First-principles data

We ran SevenNet-0 (machine-learned potential) on the (110) surface of ZrNbO4 (I41md) (4.8 Å film) and found that its surface energy γ is 0.86 J/m2.